Calculations on a neutral Au-on-Cu antisite in Mg3Y3AuCu2 (space group P31m) (27-atom cell) with LDA yield a density of states within about 0.4 eV of the Fermi energy of 0.849 states/eV per atom.
With r2SCAN, we obtain for neutral Ag on the In site (next to 9 Ag and 3 In) in Ag5In4 (space group P-1, #2) (36-atom cell) a density of states within about 0.4 eV of the Fermi energy of 0.316 states/eV per atom.
Calculations on Sc10TaGe5 (space group Amm2, #38) (far pair) with r2SCAN yield a density of states within about 0.4 eV of the Fermi energy of 0.716 states/eV per atom and an E_int of the pair (< 0 for attraction) of 0.225 eV.
With MS-B86bl, we obtain for a Pt-for-Ni substitution (site 1 of 3) in Co4Ni3Cu3 (space group P3m1, #156) (16.7% Pt) a density of states within about 0.4 eV of the Fermi energy of 0.806 states/eV per atom, a spin polarisation near the Fermi level of -59.16 %, a total spin magnetic moment of the cell of 17.31 μB and a highest spin magnetic moment among all atomic sites of 1.892 μB.
With N12, we obtain for Hf3Pd3Bi2Sb (space group P-6) a density of states within about 0.4 eV of the Fermi energy of 0.625 states/eV per atom.
Calculations on Nb4InGaB2 (space group P-6m2, #187) with rev-vdW-DF2 yield a density of states within about 0.4 eV of the Fermi energy of 0.340 states/eV per atom.
Calculations on BaNiGa2 (space group P21/m, #11) with r2SCAN yield a density of states within about 0.4 eV of the Fermi energy of 0.563 states/eV per atom.
With PBEsol, we obtain for neutral In on the Au site in AuAg2In (space group P-3m1, #164) (36-atom cell) (remark: doubtful) a density of states within about 0.4 eV of the Fermi energy of 0.324 states/eV per atom.
Calculations on CoPt4 (space group I4/mmm, #139) with LDA yield a density of states within about 0.4 eV of the Fermi energy of 1.353 states/eV per atom, a spin polarisation near the Fermi level of -16.14 % and a highest spin magnetic moment among all atomic sites of 1.869 μB.
With r²SCAN+D3(BJ), we obtain for BaLaPt8B2 (space group P6/mmm) a density of states within about 0.4 eV of the Fermi energy of 0.379 states/eV per atom.
Calculations on a P-for-Te substitution in Y5Te (space group P4/mmm, #123) (1 in 4) with PBEsol yield a density of states within about 0.4 eV of the Fermi energy of 1.313 states/eV per atom.
Calculations on Cu2Al3 (space group P-3m1, #164) with HSE06 yield a density of states within about 0.4 eV of the Fermi energy of 0.203 states/eV per atom.
Calculations on NbNi4P2 (space group P42/mnm, #136) with SOGGA yield a density of states within about 0.4 eV of the Fermi energy of 0.687 states/eV per atom.
With rev-vdW-DF2, we obtain for a neutral Sn vacancy (next to 4 S and 2 Te) in HfSnS2Te2 (space group Cm, #8) (36-atom cell) (remark: doubtful: a reported test of magnetic order or of stability may not show what is said of it) a density of states within about 0.4 eV of the Fermi energy of 0.159 states/eV per atom.
Calculations on a Mg-for-Ca substitution in SrCaInN (space group Cmcm, #63) (1 in 8) with HSE06 yield a density of states within about 0.4 eV of the Fermi energy of 0.205 states/eV per atom.
Calculations on a neutral Ti vacancy in TiTe (space group P4/nmm) (32-atom cell) with LDA yield a density of states within about 0.4 eV of the Fermi energy of 0.650 states/eV per atom.
With PBEsol, we obtain for a neutral Al vacancy (site 3 of 3) in WRu6Al5 (space group Cmmm, #65) (36-atom cell) a density of states within about 0.4 eV of the Fermi energy of 0.661 states/eV per atom.
Calculations on RhGaSb (space group F-43m, #216) with PBEsol yield a density of states within about 0.4 eV of the Fermi energy of 0.397 states/eV per atom.
With PBEsol, we obtain for a neutral In self-interstitial in Sr2In (space group P31m, #157) (27-atom cell) a density of states within about 0.4 eV of the Fermi energy of 0.849 states/eV per atom.
With HSE06, we obtain for a Pd-for-Ag substitution in BaAg2Al (space group P63/mmc, #194) (1 in 16) a density of states within about 0.4 eV of the Fermi energy of 0.466 states/eV per atom.
Calculations on an As-for-Si substitution in Ir3NiSi2 (space group P-4m2, #115) (1 in 8) with SCAN+rVV10 yield a density of states within about 0.4 eV of the Fermi energy of 0.562 states/eV per atom.
With PBEsol, we obtain for an Y-for-Hf substitution in Hf3Zn3N (space group Fd-3m, #227) (1 in 12) (remark: doubtful: the average over energy may be far from the value at the Fermi level itself, and can even change the other way) a density of states within about 0.4 eV of the Fermi energy of 0.569 states/eV per atom.
With r2SCAN, we obtain for Pd2Ni2SnGe (space group P-1, #2) a density of states within about 0.4 eV of the Fermi energy of 0.268 states/eV per atom and an excess enthalpy over a mechanical mixture of P21/m PdNiSn and P21/m PdNiGe of 35.57 meV per atom.
With HSE06, we obtain for a neutral C vacancy (site 5 of 6) in Nb3WSi2C6 (space group P3m1, #156) (36-atom cell) a density of states within about 0.4 eV of the Fermi energy of 0.314 states/eV per atom.